First-principles data

S on N's site with added H near the interface of Al2O3 on GaN(0001) (4.1 Å into the GaN from interface 1, the Ga face, (0001), of GaN against Al2O3) was studied in HISS (remark: one site in one model; a metastable level in HSE06; the same calculation in HSE06 missed its lab check), where its transition level above valence band of GaN (+1/0) equals 2.04 eV.

Within TASK, interstitial H near the interface of HfO2 on GaN(0001) (2.4 Å into the GaN from interface 2, the N face, (000-1), of GaN against HfO2, bonded to 1 N at charge +1, bonded to 3 Ga at charge -1) (remark: one site in one model; a metastable level in HSE06; the same calculation in HSE06 missed its lab check) is found to have a transition level above valence band of GaN (0/-1) of 0.91 eV.

Within TASK, an N vacancy with added H and F near the interface of Si3N4 on the polar faces of GaN (1.2 Å into amorphous Si3N4 from interface 1 (Ga face, (0001), of GaN)) (remark: one site in one model; a metastable level in HSE06; the same calculation in HSE06 missed its lab check) is found to have a transition level above valence band of GaN (0/-1) of 2.19 eV.

Within TASK, a Ga vacancy decorated with H near the interface of a SiO2 overlayer on the polar faces of GaN (distance from interface 1 3.3 Å, within GaN, (0001) Ga-face in contact with SiO2) (remark: one site in one model; the same calculation in HSE06 missed its lab check) is found to have a transition level above valence band of GaN (0/-1) of 0.47 eV and a transition level above valence band of GaN (-1/-2) of 0.78 eV.

Within TASK, oxygen vacancy (V_O) in the vicinity of the Al2SiO5/GaN(0001) interface (1.1 Å into amorphous Al2SiO5 from interface 2 (N face, (000-1), of GaN)) (remark: one site in one model; a metastable level in HSE06; the same calculation in HSE06 missed its lab check) is found to have a transition level above valence band of GaN (+1/0) of 1.30 eV.

C substituting for N near the pseudomorphic Al0.25Ga0.75N/GaN(0001) interface (distance from interface 1 4.2 Å, within GaN, (0001) Ga-face in contact with Al0.25Ga0.75N) was studied in TASK (remark: one site in one model; the same calculation in HSE06 missed its lab check), where its transition level above valence band of GaN (0/-1) equals 0.43 eV.

an N vacancy near the interface of pseudomorphic Al0.5Ga0.5N on GaN(0001) (4.2 Å into the GaN from interface 1, the Ga face, (0001), of GaN against Al0.5Ga0.5N, at a site bonded to 4 Ga) was studied in TASK (remark: one site in one model; a metastable level in HSE06; the same calculation in HSE06 missed its lab check), where its transition level above valence band of GaN (+3/+2) equals 0.05 eV.